Computed values

transition-state theory on r²SCAN+rVV10 gives the reaction [C2H3O2]* + HfCpCl3 → Cl* + [C2H3O2]Hf(C5H5)Cl2 (HfCpCl3 = trichloro(cyclopentadienyl)hafnium) at a full inhibitor layer of acetic acid (bound by AcOH + NH2* → C2H3O2* + NH3; 4.3 per nm²) on a-Si3N4 slab terminated by NH2 (4.3 nm⁻²) and NH (4.3 nm⁻²) (1.16 nm² cell, gas at 10 Pa) (remark: not checked against measurements; from a constrained structure, not a true saddle; its edge-sharing tetrahedra may be unusually reactive; one patch of a glass that a learned potential made; the slab has a lower form; the true top may be higher; with estimated vibrations) an Arrhenius activation energy of the reaction from the adsorbed state at 250 °C of 1.44 eV, a log10 of the prefactor of the reaction from the adsorbed state in s⁻¹ at 250 °C of 13.1, a log10 of the forward rate constant from the adsorbed state (s⁻¹) at 250 °C of -0.7 and a log10 of the reaction probability at 250 °C of -12.0.
transition-state theory on rev-vdW-DF2//r²SCAN+rVV10 gives the reaction [C4H11O3P]* + Ru(PhEt)(Et-chd) → [C4H11O3P]Ru(PhEt)* + Et-chd (Ru(PhEt)(Et-chd) = (1-ethyl-1,4-cyclohexadiene)(ethylbenzene)ruthenium) at a full inhibitor layer of butylphosphonic acid (bound by BuPO3H2 → PC4H10O3* + ½ H2; 5.7 per nm²) on bare Ru(0001) (1.57 nm² cell, gas at 10 Pa) (remark: not checked against measurements; crowded by its periodic images; from a constrained structure, not a true saddle; its electronic state is in doubt; the reference layer relaxed to a lower form; with estimated vibrations) an Arrhenius activation energy of the reaction from the adsorbed state at 250 °C of 7.05 eV and a log10 of the forward rate constant from the adsorbed state (s⁻¹) at 250 °C of -52.9.
transition-state theory on ωB97M-V//r²SCAN+rVV10 predicts that the reaction O-H* + RuCpEt(CO)2 → O-RuEt(CO)2* + CpH (RuCpEt(CO)2 = dicarbonyl(cyclopentadienyl)(ethyl)ruthenium) on methylated amorphous SiO2 with 2.8 Si-CH3/nm² and 1.4 OH/nm² (model of SiOCH) (1.45 nm² cell, gas at 10 Pa) (remark: r2SCAN+rVV10 missed its lab check on sticking probabilities; one patch of a glass that a learned potential made; the slab may have a lower form) has an Arrhenius activation energy of the reaction from the adsorbed state at 250 °C of 1.48 eV, a log10 of the forward rate constant from the adsorbed state (s⁻¹) at 250 °C of -1.4, a log10(k_rev/s⁻¹) at 250 °C of 8.7 and a log10 of the reaction probability at 250 °C of -14.2.
transition-state theory on rev-vdW-DF2//r²SCAN+rVV10 gives the reaction HfCp(NMe2)3 → C11H22HfN3* + H* (by C-H scission; HfCp(NMe2)3 = (cyclopentadienyl)tris(dimethylamido)hafnium) at a full inhibitor layer of aniline (bound by aniline → C6H6N* + ½ H2; 2.0 per nm²) on clean (110) surface of tungsten (1.48 nm² cell, gas at 10 Pa) (remark: not checked against measurements; its electronic state is in doubt; with estimated vibrations) an Arrhenius activation energy of the reaction from the adsorbed state at 250 °C of 0.48 eV and a log10 of the forward rate constant from the adsorbed state (s⁻¹) at 250 °C of 3.6.
transition-state theory on r²SCAN+rVV10 gives the reaction O-H* + MoOCl4 → O-MoOCl3* + HCl at a full inhibitor layer of acetic acid (bound by AcOH + OH* → C2H3O2* + H2O; 5.4 per nm²) on amorphous Al2O3 film surface with an areal OH density of 7.2/nm² (1.11 nm² cell, gas at 10 Pa) (remark: not checked against measurements; one patch of a glass that a learned potential made; the reference layer relaxed to a lower form; the slab has a lower form; with estimated vibrations) an Arrhenius activation energy of the reaction from the adsorbed state at 400 °C of 3.02 eV, a log10 of the prefactor of the reaction from the adsorbed state in s⁻¹ at 400 °C of 13.2, a log10 of the forward rate constant from the adsorbed state (s⁻¹) at 400 °C of -9.4, a log10(k_rev/s⁻¹) at 400 °C of 1.9, a −kB d ln k_des/d(1/T) of the gaseous product at 400 °C of 0.24 eV and a base-10 logarithm of the Arrhenius A factor for release of the gaseous product from the surface, in s⁻¹, at 400 °C of 14.2.
transition-state theory on r²SCAN+rVV10 predicts that the reaction SiMe3(NMe2) → C5H14NSi* + H* (by C-H scission; SiMe3(NMe2) = (dimethylamino)trimethylsilane) on clean (110) surface of molybdenum (1.12 nm² cell, gas at 10 Pa) (remark: this method missed its lab check on sticking probabilities) has an Arrhenius activation energy of the reaction from the adsorbed state at 250 °C of 0.30 eV, a log10 of the prefactor of the reaction from the adsorbed state in s⁻¹ at 250 °C of 12.0, a log10 of the forward rate constant from the adsorbed state (s⁻¹) at 250 °C of 9.1, a log10(k_rev/s⁻¹) at 250 °C of -0.2 and a log10 of the reaction probability at 250 °C of 0.0.
transition-state theory on rev-vdW-DF2//r²SCAN+rVV10 predicts that the reaction FC6H4NH2 → FC6H4NH2* (which only swaps a proton with the surface) on amorphous HfO2 with 6.7 OH per nm² (1.19 nm² cell, gas at 10 Pa) (remark: this method missed its lab check on sticking probabilities; a lower path may exist; one patch of a glass that a learned potential made; the saddle may be that of another motion; the step only swaps a proton, and leaves the molecule whole) has an Arrhenius activation energy of the reaction from the adsorbed state at 250 °C of 1.12 eV, a log10 of the forward rate constant from the adsorbed state (s⁻¹) at 250 °C of 2.3 and a base-10 logarithm of the per-site forward rate in s⁻¹ at 250 °C, assuming no reverse reaction of -1.5.